Calculated properties

| crystal | case | functional | remark | result |
|---|---|---|---|---|
| amorphous InGaZnO4 of low density (5.53 g/cm³) | O atom (bonded to 2 Ga and 1 Zn; 2.83 Å from the defect) at an O vacancy holding one H (charge -1; as H on metal; the missing O was bonded to 1 Ga and 2 Zn; nearest metals Zn at 1.8 Å, Zn at 2.5 Å, Ga at 2.7 Å, Zn at 3.4 Å and Ga at 3.8 Å) | HSE06 on r2SCAN geometries | such values missed their lab check; a learned potential made the glass; metals trap two of the electrons, and in HSE06 such forms are almost never as stable as charge +1 | ¹⁷O quadrupole coupling C_Q (eQV_zz/h) 4.71 MHz |
| a single Co adatom on one layer of pseudomorphic Ta on Mo(110) | - | RPBE | the same calculation in r2SCAN+rVV10 missed its lab check on metal adatoms; functionals disagree on its spin; the added element's arrangement is assumed | adatom adsorption energy, E$_{ads}$ = E(slab+atom) − E(slab) − E(atom) -4.197 eV |
| elementary step CH$_{3}$CCH* + * → CH$_{3}$CC* + H* on TaSi$_{2}$(10$\bar{1}$2) with Si termination | - | RPBE//rev-vdW-DF2 | the surface itself rearranges | activation energy from the adsorbed reactant 1.14 eV; TS energy vs. gas-phase reactant -0.52 eV |
| amorphous SiO$_{2}$ with 4.1 OH per 100 Å² of surface | reaction [C5H13O2Si]* + Mo(cht)(CO)3 → [C5H13O2Si]Mo(cht)(CO)2* + CO (Mo(cht)(CO)3 = tricarbonyl(cycloheptatriene)molybdenum) at a full inhibitor layer of trimethoxy(propyl)silane (bound by Si(nPr)(OMe)3 + H* → SiC5H13O2* + CH4O; 2.8 per nm²), less one molecule per cell,, surface cell area 1.45 nm², p = 10 Pa | transition-state theory on rev-vdW-DF2//r2SCAN+rVV10 | not checked against measurements; from a constrained structure, not a true saddle; one patch of a glass that a learned potential made; the constraint may raise the top; the slab has a lower form; with estimated vibrations | decadic logarithm of the rate coefficient in s⁻¹ for reaction out of the adsorbed state at 250 °C -7.8 |
| elementary step CHCHCCHCHO* + * → CCHCCHCHO* + H* on Ru(0001) | - | optB88-vdW//rev-vdW-DF2 | the same calculation in rev-vdW-DF2 missed its lab check | activation energy from the adsorbed reactant 0.37 eV |
| (111) face of silicon capped with bromine atoms | reaction H(g) + Br* → HBr(g) (abstraction by a radical) at a surface Si atom, lateral cell area of 1.15 nm² | HSE06-D3(BJ)//r2SCAN+rVV10 with a ωB97M-V cluster correction | r2SCAN+rVV10 missed its lab check on barriers | energetic span δE, max(E$_{j}$ − E$_{i}$) with state j after state i, desorption included 0.32 eV |
| oxygen vacancy near the a-SiO$_{2}$/a-InGaZnO$_{4}$ interface | 5.9 Å into the amorphous SiO2 from interface 2, total charge 0, reaction: Si-Si + a free H atom → Si• + H-Si, or a bridge of H | HISS | one path at one site in one model; not checked against measurements | ΔE‡ (forward) 0.08 eV |
| amorphous HfO$_{2}$ with 6.7 OH per 100 Å² of surface | TiCl4 adsorbed, slab cell with a surface area of 1.19 nm² | transition-state theory on r2SCAN+rVV10 | not checked against measurements; includes a surface proton's move; one patch of a glass that a learned potential made; the adsorbed molecule has a nearly broken bond | Arrhenius desorption activation energy of the intact molecule at 250 °C 2.12 eV; base-10 logarithm of the Arrhenius A factor for non-dissociative desorption in s⁻¹ at 250 °C 18.3; log10 of the rate constant for non-dissociative desorption in s⁻¹ at 150 °C -6.9; log10 of the rate constant for non-dissociative desorption in s⁻¹ at 250 °C -2.1; log10 of the rate constant for non-dissociative desorption in s⁻¹ at 350 °C 1.2; log10 of the rate constant for non-dissociative desorption in s⁻¹ at 450 °C 3.5 |